DFT results

When Sc2MoAl2Ga in C2/m (+1.8% shear strain between [010] and [100]) is calculated with HSE06, the density of states N(E) averaged over approximately EF ± 0.2 eV is 0.520 states/eV per atom, the energy difference ΔE with respect to the unstrained lattice is 1.592 meV/atom and the σ_shear is 1.591 GPa.

When yttrium monotelluride in P4/nmm, No. 129 is calculated with optB88-vdW, the density of states N(E) averaged over approximately EF ± 0.2 eV is 0.527 states/eV per atom and the ⟨vF⟩ is 5.307 10⁵ m/s.

We ran HSE06 on GaAl3N3As in P3m1, No. 156 and found that its density of states N(E) averaged over approximately EF ± 0.2 eV is 0.089 states/eV per atom.

We ran mBEEF on Sc3RhGa2 in P4/mmm, No. 123 (remark: doubtful: the cell isn't fully relaxed) and found that its density of states N(E) averaged over approximately EF ± 0.2 eV is 0.455 states/eV per atom.

We ran WC on ReCoGe in P6_3/mmc, No. 194 and found that its density of states N(E) averaged over approximately EF ± 0.2 eV is 1.313 states/eV per atom.

When TiSnS3Se in Pm, No. 6 (at a pressure of 2 GPa) is calculated with LDA, the density of states N(E) averaged over approximately EF ± 0.2 eV is 0.278 states/eV per atom.

When IrCoSi2 in Pmn2_1, No. 31 (constrained to the IrPdSi2 lattice) is calculated with vdW-DF, the density of states N(E) averaged over approximately EF ± 0.2 eV is 0.790 states/eV per atom.

When L21 ScCu2Al is calculated with r²SCAN+SOC, the density of states N(E) averaged over approximately EF ± 0.2 eV is 0.372 states/eV per atom and the ⟨vF⟩ is 5.915 10⁵ m/s.

We ran HSE06 on HfPd5 in Cmmm, No. 65 (constrained to the VPd5 lattice) and found that its density of states N(E) averaged over approximately EF ± 0.2 eV is 0.223 states/eV per atom.

When ZrCuIn in F-43m (on the lattice of ZrAuIn) is calculated with LDA, the density of states N(E) averaged over approximately EF ± 0.2 eV is 0.200 states/eV per atom and the ⟨vF⟩ is 2.524 10⁵ m/s.

When ScPd5Al4 in P4/mmm, No. 123 is calculated with LDA, the density of states N(E) averaged over approximately EF ± 0.2 eV is 0.429 states/eV per atom.

We ran LDA on ordered Y3Al0.5Ga0.5N in Fm-3m, No. 225 (strained +2.25% in shear between [110] and [001]) and found that its density of states N(E) averaged over approximately EF ± 0.2 eV is 0.359 states/eV per atom, its energy difference ΔE with respect to the unstrained lattice is 2.108 meV/atom and its σ_shear is 1.486 GPa.

We ran r²SCAN+SOC on Hf3Ga5 in Pmmm and found that its density of states N(E) averaged over approximately EF ± 0.2 eV is 0.432 states/eV per atom.

We ran LDA on mercuric telluride in P6_3/mmc, No. 194 (constrained to the PbTe lattice) and found that its density of states N(E) averaged over approximately EF ± 0.2 eV is 0.678 states/eV per atom and its ⟨vF⟩ is 4.573 10⁵ m/s.

When Hf2Co in I4/mcm, No. 140 is calculated with TPSS, the density of states N(E) averaged over approximately EF ± 0.2 eV is 1.024 states/eV per atom.

We ran r²SCAN-L on HfMo2C2N in P3m1, No. 156 and found that its density of states N(E) averaged over approximately EF ± 0.2 eV is 0.340 states/eV per atom.